Calculated properties

[ωB97M-V/SMD//B3LYP-D4] Si–N bond cleavage in water of the SiON model cluster Si(OSiH3)(NH2)2–NHSiH3 by HF with added H3PO4, extra explicit H2O: 3, etchant: 1 mol/L, preassociated, mechanism: associative, path: alternative to lowest found (remark: this method missed its lab check; ωB97M-V's Si-N barriers are far below those from measured etch rates): largest free energy barrier at 25 °C measured from the reactants or any preceding minimum = 44.4 kJ mol⁻¹
[RPBE//rev-vdW-DF2] CHNH2/NiAl(100) (Al-terminated) (remark: the same calculation in rev-vdW-DF2 missed its lab check): formation energy referenced to gas-phase CH4, NH3 and H2 = 0.97 eV
[HSE06] β-Si3N4 (P63/m), C on Si's site next to C on Si's site, net spin 1 μB at charge +1 and 0 μB at charge 0, in a metastable form at charge +1 (remark: the pair isn't bound at some charges): ΔQ (+1/0) = 1.19 amu^½ Å, ΔR_max between charge states +1 and 0 = 0.14 angstrom
[PBEsol ΔSCF on r2SCAN+rVV10 geometries] F-covered AlN(0001) (3 F per 4 topmost Al), N atom (bonded to H and 2 C, and to Al of the surface; donating 2 H bonds to F) of intact adsorbed HNMe2, 1.00 nm⁻² coverage (remark: its lab check passed, but had no case like this; the slab has an unscreened polarization field; the slab's own field lowers the top's lines by roughly 0.55 eV against the substrate's; a bond of the surface opens): EB(N 1s) (adsorbate-free surface E_vac = 0, calibrated to one experimental line) = 406.23 eV, N 1s core-level shift with respect to the substrate line = 2.76 eV
[r2SCAN+rVV10 on rev-vdW-DF2 geometries] pristine Cu(100), ordered monolayer of the alkyne C12H5F17 (R-C≡CH → RCC* + ½ H2, R = 1H,1H,2H,2H-perfluorodecyl), 2.63 × 10¹⁴ molecules/cm², 1 per cell (remark: not checked against measurements): grafting energy per molecule from the vapour onto the ungrafted surface (favourable when negative) = -2.30 eV, WF of the uncoated surface = 4.66 eV
[r2SCAN] niobium (Im-3m, No. 229), B–vacancy complex, equilibrium vacancies, 1 bar B2H6 + 1 bar H2, compound formation excluded (remark: not checked against measurements): common logarithm of the equilibrium B-to-host atom ratio in solid solution at 100 °C = -10.1, common logarithm of the equilibrium B-to-host atom ratio in solid solution at 400 °C = -2.2
[r2SCAN+rVV10] a single Mo adatom at a close-packed step of Pt(100) (remark: the adatom is metastable, as it's lower once it enters or rearranges the surface; functionals disagree on its spin): distance to the nearest Pt atom at the step's foot = 2.48 angstrom, AIM atomic charge at the step's foot = 1.14 e, absolute Hirshfeld spin magnetic moment at the base of the step = 1.05 Bohr magnetons
[transition-state theory on RPBE with r2SCAN+rVV10's prefactor] isolated Al adatom on the bare TaC(100) surface (remark: the same calculation in r2SCAN+rVV10 missed its lab check on barriers): hopping rate per path in the easiest direction at 25 °C = 1.3e+06 s⁻¹, hopping rate per path in the easiest direction at 100 °C = 2.5e+07 s⁻¹, hopping rate per path in the easiest direction at 250 °C = 6.9e+08 s⁻¹, hopping rate per path in the easiest direction at 400 °C = 4.3e+09 s⁻¹
[r2SCAN-D4//ωB97X-D3(BJ)] gas-phase dissociative electron attachment e⁻ + YPhCl2 → YCl2⁻ + Ph (remark: not checked against measurements): thermochemical threshold Eth(0 K) = 2.07 eV
[HISS] SiO2 on Si0.5Ge0.5(001) strained to Si, Si dangling bond (backed by two Si and one Ge, a model of the Pb1 centre) with added F near the interface, 1.0 Å into the Si0.5Ge0.5 from interface 1 (remark: one site in one model; the site was built around H, so may be tight; a lower structure may be missing; not checked against measurements): passivation reaction energy relative to F2 molecules, with the Fermi level at Si0.5Ge0.5 midgap (negative if exothermic) = -4.81 eV, ΔEr of passivation by HF releasing 1/2 H2 (ΔEr < 0 exothermic), EF = midgap of Si0.5Ge0.5 = -1.77 eV
[TASK on r2SCAN geometries] InAlP2 (space group P-4m2) in which C replaces 3.12% of the In atoms (3.4×10²⁰ cm⁻³), ordered alloy, neutral dopant supercell, cell not relaxed after doping (undoped r2SCAN lattice), m site, no spin-orbit (remark: not checked against measurements; another form is close in energy, and other methods may prefer it): calculated C p in-gap level position (minority spin, mean) relative to the valence band maximum = 1.63 eV, calculated bottom of the minority-spin carbon p level in the gap above the valence band edge = 1.54 eV, calculated E_top of the minority-spin C p gap level − E_VBM = 1.67 eV, filling of the minority-spin carbon p level in the gap = 0.0 %, C projection of the minority-spin C p-like in-gap band = 37 %
[r2SCAN+rVV10] FeF3(01-12) at its fivefold site, reaction Fe* + F* + Al(CH3)3(g) → Fe(CH3)* + AlF(CH3)2(g) at a top Fe atom (originally bonded to 5 F), 1.33 nm² cell (remark: not checked against measurements; its electronic state is in doubt): ΔE_rxn for the ligand-uptake step = -0.69 eV
[transition-state theory with Eckart tunneling on r2SCAN-D4//ωB97X-D3(BJ)] formation of RuHCl4I from RuCl4 and HI by gas-phase oxidative addition (remark: the same calculation in ωB97M-V missed its lab check on rates; a ground state's spin is unsure; spin-contaminated; needs a change of spin, so may be far slower; a far lower saddle may exist; may be far slower at low pressure; a path in another spin may be far faster): log10 of the high-pressure rate constant k∞ (cm³ molecule⁻¹ s⁻¹) on the triplet potential energy surface at T = 100 °C = -23.3, log10 of the high-pressure rate constant k∞ (cm³ molecule⁻¹ s⁻¹) on the triplet potential energy surface at T = 200 °C = -20.9, log10 of the high-pressure rate constant k∞ (cm³ molecule⁻¹ s⁻¹) on the triplet potential energy surface at T = 300 °C = -19.3, log10 of the high-pressure rate constant k∞ (cm³ molecule⁻¹ s⁻¹) on the triplet potential energy surface at T = 400 °C = -18.2
[binary-encounter-Bethe (BEB) theory on Hartree-Fock orbitals with an ωB97M-V threshold] gaseous InH(NH2)2, name: diamidohydridoindium (remark: this method missed its lab check): maximum total electron ionization cross section σ_max = 9.68 Å²
[r2SCAN on HSE06 geometries] monoclinic hafnium oxide, S replacing O neighboring In replacing Hf (S_O–In_Hf), charge 0, spin 1/2, on the O site with 3 Hf at a mean 2.08 Å, about C1 symmetry, nucleus: Hf with 6 O at 2.04 to 2.22 Å and 1 S at 2.84 Å, 2.84 Å from the atom with the most spin (remark: this charge is never the stable one; the isotropic part lacks core polarization): ¹⁷⁷Hf Fermi contact hyperfine interaction = 8.97 MHz, ¹⁷⁷Hf anisotropic hyperfine parameter b (A∥ = a + 2b) = 3.63 MHz
[optB88-vdW//rev-vdW-DF2] SiH3CH3 on Si-precovered (8.9 nm⁻²), Si-terminated Mo3Si(110), surface cell area 1.35 nm² (remark: the same calculation in rev-vdW-DF2 missed its lab check on clean surfaces): adsorption energy E_ads (negative = bound) = -0.47 eV
[r2SCAN+rVV10 on rescaled r2SCAN geometries] iridium monosilicide (Pnma, No. 62), interstitial F atom (F_i), lowest-energy site, F referenced to HF with H2 as by-product (remark: not checked against measurements): solution energy E_sol excluding zero-point energy = 3.28 eV, E_sol incl. r2SCAN ZPE = 3.22 eV
[LAK on r2SCAN geometries] amorphous ternary oxide containing gallium and zinc in a mole ratio of 1 to 5, O atom (bonded to 4 Zn; 3.01 Å from the defect) at an O vacancy holding one H (charge +1; as H on metal; the missing O was bonded to 5 Zn; nearest metals Zn at 2.1 Å, Zn at 2.1 Å, Zn at 2.4 Å, Zn at 2.4 Å and Zn at 2.8 Å) (remark: such values missed their lab check; a learned potential made the glass): ¹⁷O quadrupole coupling C_Q (eQV_zz/h) = -3.02 MHz
[HISS + transition-state theory with a kT/h prefactor] O-vacancy defect near the interface between Si4O5N2 and Si(001), 1.3 Å into the Si from interface 2, total charge +1, reaction: Si-H-Si → Si-Si + H on a nearby anion (remark: one path at one site in one model; the products have a lower arrangement; not checked against measurements): log10 kr (s⁻¹, ZPE-corrected, T = 125 °C) = 3.0, log10 kr (s⁻¹, ZPE-corrected, T = 400 °C) = 7.3
[r2SCAN+rVV10] (101) face of alpha-cristobalite SiO2 carrying 4.9 hydroxyls per square nanometre as single silanols, C atom (bonded to 3 H and C; one of 6 alike) of intact adsorbed Al(NEt2)3, 0.61 nm⁻² coverage (remark: at best metastable, as a reacted form is lower): C–H bond length = 1.09 angstrom, C-C bond distance = 1.53 angstrom, perpendicular height above the outermost heavy atom of the adsorbate-free substrate = 4.1 angstrom
[HSE06] carbon (Fd-3m, No. 227), Si on a lattice site neighboring Al on a lattice site (Si_C–Al_C), energetically preferred configuration in each charge state (remark: the pair may not be bound): algebraically smallest eigenvalue of Pij, the elastic dipole tensor, in the -1 charge state with EF at the valence-band edge (positive if the crystal expands) = 50.6 eV, middle of the three eigenvalues of the elastic dipole P, charge state q = -1, Fermi level pinned at the VBM, P > 0 for expansion = 59.6 eV, P_max(q = -1, EF = E_VBM), largest eigenvalue of the elastic dipole tensor (positive = expansion) = 59.6 eV
[HSE06] interstitial O near the interface of amorphous HfO2 on amorphous Al2O3, 0.1 Å into the amorphous Al2O3 from interface 2, bonded to 1 Al + 2 Hf + 1 O at charge 0, bonded to 1 Al + 2 Hf at charge -2, Fermi level at the VBM of amorphous HfO2, against O2 molecules (remark: one site in one model; not converged with the cell's size; not checked against measurements): ΔEf, charge state 0 = 0.90 eV, ΔEf, charge state -1 = 2.88 eV
[r2SCAN] amorphous ternary oxide containing gallium and zinc in a mole ratio of 1 to 1, O atom (of a hydroxyl; neighbours Ga at 1.85 Å (which has 4 O), Zn at 1.97 Å (4 O); H at 0.984 Å; 0.98 Å from the defect) at interstitial H (charge +1; as a hydroxyl; nearest metals Ga at 2.4 Å, Zn at 2.5 Å, Ga at 2.6 Å, Zn at 3.1 Å and Zn at 3.1 Å) (remark: not checked against measurements; a learned potential made the glass; includes a lasting rearrangement of the glass; without the cell's charged background, about 0.2 eV higher per unit of positive charge; with the core hole its sign may differ): O 1s binding energy shift without final-state effects, relative to the O average in the defect-free film = 0.51 eV, change in the atom's initial-state O 1s binding energy on introducing the defect = 0.69 eV
[HSE06] rutile GeO2 (P42/mnm), Cd on Ge's site, charge -1, spin 1/2, about D2h symmetry, nucleus: Ge with 6 O at 1.83 to 1.93 Å, 2.92 Å from the atom with the most spin, mean of 2 alike (remark: the isotropic part lacks core polarization): principal HFCC A(⁷³Ge), smallest in magnitude = 10.8 MHz, principal HFCC A(⁷³Ge), intermediate in magnitude = 11.1 MHz, germanium-73 hyperfine interaction along the principal axis of strongest coupling = 11.2 MHz